LAK on r2SCAN geometries gives an O atom (bonded to 2 In and 1 Ga; 3.41 Å from the defect) at interstitial H (charge +1; as a hydroxyl; nearest metals Zn at 2.2 Å, Ga at 2.4 Å, In at 2.5 Å, In at 2.8 Å and In at 2.9 Å) in a-In–Ga–Zn–O with cation ratio In:Ga:Zn = 5:1:3 (remark: such values missed their lab check; a learned potential made the glass) a ¹⁷O NMR quadrupolar coupling parameter C_Q of 4.31 MHz. ωB97M-V//ωB97X-D3(BJ) gives the gas-phase protolysis Ru(EtCp)(dmpd) + HI → Ru(EtCp)I + Hdmpd (Hdmpd: 2,4-dimethyl-1,3-pentadiene, dmpd: 2,4-dimethylpentadienyl) (remark: this method missed its lab check on activation energies; a far lower saddle may exist) a singlet TS enthalpy at 298 K with respect to the isolated reactants (step 1 of 2) of -0.3 kJ/mol. ωB97M-V//ωB97X-D3(BJ) predicts that gaseous AlCl2(PH3) (name: dichloro(phosphine)aluminium) has a cation relaxation energy (E_relaxed − E_neutral geometry) of -1.14 eV and an energy change of the anion on relaxation from the neutral geometry (anion consists of weakly bound fragments) of -0.94 eV. r2SCAN+rVV10 predicts that polar orthorhombic (Pca21) HfO2 with Sr on 3.12% of the cation sites and compensating vacancies on 1.56% of the O sites ((001) film at -1% biaxial strain, one quasi-random Hf31SrO63 cell, uniform polarization reversal with the polar and spacer layers swapping roles) has a volume per cation site (TS) of 32.95 Å³ and a computed bandgap (at the transition state) of 4.47 eV. LDA gives orthorhombic antipolar Hf₀.₅Zr₀.₅O₂ (space group No. 61, Pbca) containing titanium on 37.5% of its cation sites (cell and ions relaxed to zero stress, single Ti₁₂Hf₁₀Zr₁₀O₆₄ SQS cell) (remark: not checked against measurements) a shortest edge length of the pseudo-cubic unit cell of 4.842 Å, an intermediate axis length of the pseudocubic unit cell of 4.914 Å and a longest cell edge in the pseudocubic setting of 5.090 Å. rev-vdW-DF2 gives the band of the Ge-N stretch of NH2 bonded to Ge (mixed with the wag of NH2 bonded to Ge; the higher in wavenumber of 2 such; one mode per cell) at the reacting site after the step NH3(g) → NH2* + H* (at the two atoms of one dimer (bare Ge and bare Ge)) on (2×1) Si(001) with H termination everywhere else (cell area 2.4 nm²) (remark: the product may have lower forms) an average length of the bonds undergoing the stretching vibration of 1.875 Å. r²SCAN predicts that S segregated to the Σ3 (112)[11̄0] coherent twin STGB in body-centred cubic Mo (substitutional (Mo replaced), solute loading 1.37 atoms per nm²) has a smallest distance between an sulfur atom and any molybdenum atom of 2.53 Å, a Bader charge on the sulfur solute of -1.09 e and an expansion normal to the boundary relative to the clean boundary of -0.05 Å. B2GP-PLYP-D3(BJ)//ωB97X-D3(BJ) predicts that the gas-phase dissociative ionization e⁻ + SiEtCl → SiCl⁺ + C2H5 + 2 e⁻ (remark: not checked against measurements) has a thermodynamic threshold energy at 0 K of 10.16 eV. transition-state theory with Eckart tunneling on PW6B95-D3(BJ)//ωB97X-D3(BJ) gives the gas-phase reaction WF6 + Si(CH3)(OSiH3)3 → W(CH3)F5 + SiF(OSiH3)3 (second reactant: a molecular model of a methyl; surface modeled: a low-k organosilicate) (remark: not checked against measurements) a log10 rate constant (cm3 molecule-1 s-1, 100 °C, high-P limit) of -45.4, a log10 rate constant (cm3 molecule-1 s-1, 200 °C, high-P limit) of -39.2, a log10 rate constant (cm3 molecule-1 s-1, 300 °C, high-P limit) of -35.2 and a log10 rate constant (cm3 molecule-1 s-1, 400 °C, high-P limit) of -32.3. r²SCAN gives a Zn atom (bonded to 4 O; 3.43 Å from the defect) at an O vacancy holding one H (charge -1; as H on metal; the missing O was bonded to 1 In, 1 Ga and 1 Zn; nearest metals Ga at 1.6 Å, In at 2.2 Å, Zn at 2.9 Å, In at 3.3 Å and In at 3.5 Å) in amorphous In-Ga-Zn oxide (In:Ga:Zn = 5:1:6) (remark: such values missed their lab check; a learned potential made the glass; it may ionize in a larger cell; metals trap two of the electrons, and in HSE06 such forms are almost never as stable as charge +1) a zinc-67 quadrupolar coupling C_Q of 21.9 MHz and an asymmetry parameter η of the electric field gradient tensor of 0.78. r2SCAN+rVV10 gives the etch step (*N)SiF3 + FNO(g) → *N(NO) + SiF4(g) (FNO breaking the last Si-N back bond; once the site has reacted with 2 HF) on Si₃N₄ (amorphous, surface F: 4.3 nm⁻², surface NH: 4.3 nm⁻²) (reacting Si initially has nearest neighbors F at 1.57, 1.58 and 1.58 Å and N at 1.67 Å and loses its bond to the one at 1.67 Å, 1.16 nm² cell) (remark: one patch of a glass that a learned potential made; one site of one small amorphous model; the surface is metastable, as it has a lower form) a ZPE(TS) − ZPE(adsorbed reactant) of 0.01 eV, a ZPE correction to the transition-state energy relative to the separated reactants of 0.04 eV and a ΔE_ZPE of adsorption into the pre-reaction state of 0.03 eV. r2SCAN with half a core hole predicts that an O atom (neighbours Ga at 1.83 Å (which has 4 O), Zn at 1.98 Å (4 O), In at 2.16 Å (5 O), In at 2.57 Å (5 O); 3.87 Å from the defect) at an O vacancy (charge +2; the missing O was bonded to 3 In and 1 Zn; nearest metals Zn at 1.9 Å, In at 2.3 Å, In at 2.4 Å, In at 2.6 Å and In at 3.4 Å) in a-In–Ga–Zn–O with cation ratio In:Ga:Zn = 3:1:2 (broadened by 1 eV, energy scale aligned to the experimental peak of ZnO) (remark: such values missed their lab check; a learned potential made the glass; includes a lasting rearrangement of the glass) has an O K-edge onset energy (σ = 0.25 Mb) of 531.79 eV, an E_centroid (O K-edge XAS, 528–548 eV) of 538.75 eV, an O K-edge XAS peak position (1st of 4 peaks) of 535.4 eV, an O K-edge NEXAFS peak energy (2nd peak out of 4) of 537.8 eV, an O K-edge XANES peak position (peak 3 of 4) of 541.2 eV and a position of the 4th of 4 absorption peaks at the O K edge of 547.2 eV. PBEsol + Boltzmann transport with a constant mean free path predicts that Ti₆O (P3̄1m, No. 162) (geometry optimized at the r²SCAN level) (remark: not checked against measurements) has a transverse orbital magnetoresistance ratio averaged over three axes for field times mean free path of 100 T nm of 1.0 %, a transverse orbital magnetoresistance ratio averaged over three axes for field times mean free path of 1000 T nm of 25 %, an ordinary (orbital) longitudinal magnetoresistance averaged over three axes at a field–mean-free-path product of 100 T nm of 0.58 % and an ordinary (orbital) longitudinal magnetoresistance averaged over three axes at a field–mean-free-path product of 1000 T nm of 11 %. PW6B95-D3(BJ)//ωB97X-D3(BJ) gives the gas-phase silylation SiH(N(CH3)2)3 + SiH4 → CH3N(CH3)Si(N(CH3)2)(SiH3)N(CH3)CH3 + H2 (remark: not checked against measurements) an activation enthalpy at 298 K relative to the separated reactants on the singlet surface of 263.0 kJ/mol. HSE06 on r2SCAN geometries predicts that a Zn atom (neighbours O at 1.93, 2.01, 2.03, 2.11 and 2.38 Å; H at 1.89 Å; nearest metal Zn at 2.76 Å; 1.89 Å from the defect) at interstitial H (charge 0; as H on metal; nearest metals Zn at 1.8 Å, Zn at 1.9 Å, Zn at 2.4 Å, In at 2.6 Å and In at 2.9 Å) in amorphous oxide of In and Zn in the atomic ratio 2:1 (remark: a learned potential made the glass; the structure isn't a minimum in HSE06; the isotropic part lacks core polarization; this form is never the stable one in HSE06) has a contact hyperfine coupling to the Zn-67 nucleus of -32.1 MHz, a smallest-magnitude principal component of the zinc-67 hyperfine interaction of -22.3 MHz, a ⁶⁷Zn hyperfine tensor eigenvalue of second-largest magnitude of -32.1 MHz and a principal value of A(⁶⁷Zn) with the largest magnitude of -42.0 MHz. vdW-DF2 predicts that MgCp2 adsorbed on bare Co(0001) (not dissociated, surface concentration 1.19E14 cm-2) (remark: partly dissociated, with a bond stretched by over 18%; at best metastable, as a reacted form is lower in r2SCAN+rVV10) has a min. d(Mg–Co), adsorbate Mg to surface Co of 2.72 Å. CCSD(T)//PBE0-D3(BJ) predicts that the gas-phase reaction GeMe3(CH2tBu) → GeMe3 + CH2tBu has a bond dissociation enthalpy at 298 K of 328.6 kJ/mol. B2GP-PLYP-D3(BJ)//ωB97X-D3(BJ) predicts that the gas-phase EI fragmentation BF(NH₃) + e⁻ → [B(NH₃)]⁺ + F + 2e⁻ (remark: not checked against measurements) has a thermodynamic threshold energy at 0 K of 13.15 eV. HSE06-D3(BJ)//r2SCAN+rVV10 gives the reaction O-[C6H15Si]* + MoCl5 → O-MoCl4* + [C6H15Si]Cl at a full inhibitor layer of butyl(dimethylamino)dimethylsilane (bound by SiMe2(nBu)(NMe2) + H* → SiC6H15* + C2H7N; 2.7 per nm²), less one molecule per cell, on amorphous Al2O3 with 7.2 OH per nm² (1.11 nm² cell) (remark: not checked against measurements; from a constrained structure, not a true saddle; one patch of a glass that a learned potential made; the reference layer relaxed to a lower form; the slab has a lower form; the true top may be higher) a ΔE‡ relative to the separated reactants of 0.27 eV and a ΔE‡ (from the adsorbed state) of 1.58 eV. rev-vdW-DF2 predicts that solid Zr(C6H10NO)2(NEt2)2 (C6H10NO has SMILES CN=C(C)C=C(C)[O-]) (molecular crystal, space group C2/c, Z = 2 in the primitive cell) (remark: this method missed its lab check on differences between like compounds; this functional's sublimation energies depend on the pseudopotentials) has a static sublimation energy without vibrational contributions of 134.1 kJ/mol, an enthalpy of sublimation at 298 K, estimated as the static sublimation energy minus 2RT of 129.2 kJ/mol, an E(unrelaxed isolated molecule) − E(crystal per molecule) of 139.8 kJ/mol and an intramolecular energy change on going from the crystal conformation to the relaxed gas-phase conformation of -5.7 kJ/mol. LAK + Boltzmann transport with a constant relaxation time predicts that Mg₃Ba₂Si₄ (C2/m, No. 12) (r2SCAN-relaxed structure, b < a < c) (remark: the same calculation in r2SCAN missed its lab check on Hall coefficients for a constant mean free path; a component's sign depends on the scattering that is assumed) has an ordinary ⟨R_H⟩ (295 K, B → 0, orientation average) of 53.0 ×10⁻¹⁰ m³/C. r²SCAN predicts that the point defect In_Cu in cuprite (Cu₂O) has a number of unpaired electrons (q = +2) of 0.0, a number of unpaired electrons (q = +1) of 1, a number of unpaired electrons (q = 0) of 0.0 and a local magnetic moment on the In atom in charge state +1, within its PAW sphere of 0.14 Bohr magnetons. rev-vdW-DF2 on r2SCAN+rVV10 geometries predicts that the reaction Hf-O + H2O → Hf-OH + H-O of one molecule with one Hf-O bond in amorphous HfO2 (at one 2.2 Å bond picked as typical, with the attacked Hf bonded to 6 O, and the leaving O to 4 Hf at angles of 99°, 102° and 105° to the bond) (remark: the same calculation in r2SCAN+rVV10 missed its lab check on reaction energies; a learned potential made the glass; other bonds change too; the search is unsure in glasses with a metal; the attacked bond doesn't fully break) has a ΔE_rxn (vs. free molecule + empty glass, negative = favourable) of 1.14 eV. r2SCAN+rVV10 on rescaled rev-vdW-DF2 geometries predicts that the Si-terminated NiSi₂(111) slab with W substituted at one Si site 4.6 Å below the surface (off-site relaxation of W) (remark: the same calculation in rev-vdW-DF2 missed its lab check on pure metals) has a W-for-Si substitution energy vs. solid tungsten and silicon of 1.82 eV. PW6B95-D3(BJ)//ωB97X-D3(BJ) predicts that an intermediate of the gas-phase reaction HfCp2Cl2 + HOSiH2OSiH2OH → Hf(OSiH2OSiH2OH)CpCl2 + CpH (singlet, whose only reacting bonds are the old H-O and the new Hf-O and the new H-C; path: direct proton transfer from the second OH; second reactant: a molecular model of a pair of neighbouring silanols; surface modeled: silica) (remark: not checked against measurements) has a H − H(separated reactants) at 298 K of -69.6 kJ/mol. CCSD(T)//ωB97X-D3(BJ) predicts that the electron-attachment-induced fragmentation of vapor-phase GeBr₃I into GeBr₂I⁻ and neutral Br (remark: not checked against measurements) has a thermodynamic threshold energy at 0 K of -0.81 eV. r²SCAN gives Ti substituting for Ru at the Σ3 (111)[1-10] symmetric tilt grain boundary in CsCl-type RuAl (6.49 solute atoms per nm²) a smallest distance between an titanium atom and any ruthenium atom of 2.23 Å, a smallest distance between an titanium atom and any aluminum atom of 2.70 Å, a Bader charge on the titanium solute of 1.20 e and an expansion normal to the boundary relative to the clean boundary of 0.17 Å. scalar-relativistic r2SCAN predicts that a neutral Ca atom interacting with a neutral Te atom in vacuum (spin-polarized (unrestricted), lowest state found) has a net unpaired electron count at an internuclear distance of 0.25 Å of 2, a net unpaired electron count at an internuclear distance of 0.3 Å of 2, a net unpaired electron count at an internuclear distance of 0.35 Å of 2, a net unpaired electron count at an internuclear distance of 0.4 Å of 0.00, a net unpaired electron count at an internuclear distance of 0.45 Å of 0.00 and a net unpaired electron count at an internuclear distance of 0.5 Å of 2. transition-state theory on optB88-vdW//r2SCAN+rVV10 gives AlCl3 adsorbed on a full inhibitor layer of aniline (bound by aniline → C6H6N* + ½ H2; 2.0 per nm²) on pristine W(110) (A = 1.48 nm², P = 10 Pa) (remark: not checked against measurements; with estimated vibrations) a log10 of the equilibrium fractional coverage of the molecular (non-dissociated) precursor state at 250 °C, ignoring its reactions of 0.0. harmonic transition-state theory on optB88-vdW//rev-vdW-DF2 gives the dissociation of adsorbed C₂H₅ into adsorbed CH₃CH and H on the Al/Rh-terminated RhAl(110) surface (remark: the same calculation in rev-vdW-DF2 missed its lab check on barriers) a log10 k_fwd (s⁻¹) at 200 °C of 6.5, a log10 k_fwd (s⁻¹) at 300 °C of 7.6, a log10 k_fwd (s⁻¹) at 400 °C of 8.3 and a log10 of the reverse rate constant in s⁻¹ at 300 °C, per site at unit coverages of 9.0. r2SCAN with spin–orbit coupling predicts that tetragonal Mo₅Si₃ (remark: not checked against measurements) has a ρ₀λ product along a (constant mean free path approximation) of 15.4 ×10⁻¹⁶ Ω m², a ρλ along the c axis at constant λ of 18.0 ×10⁻¹⁶ Ω m² and a ρλ averaged over directions at constant λ of 16.2 ×10⁻¹⁶ Ω m². PBEsol gives interstitial Li diffusion in α-quartz SiO₂ (P3₂21, No. 154) (path: the lowest for long-range travel along one line, charge +1) (remark: not checked against measurements) a migration barrier E_m of 0.12 eV, a pressure derivative of the migration barrier, dE_m/dP of -0.5 Å³, a dE_m/dε for in-plane biaxial strain, (001) plane (ε > 0 in tension) of -3 meV/%, a lowest (signed) strain coefficient of the migration energy among orientations, under uniaxial tension along [100] of -8 meV/% and a (∂E_m/∂ε)_max over orientations, uniaxial stress along [100], tension positive of 12 meV/%.